First-principles data

formula	symmetry	system	functional	absolute reflectance anisotropy between polarizations at 800 nm [points]
rhombohedral Na2Li2Cu4S5	R-3m	wavelength: 800, thickness: 10	DFT-r2SCAN	57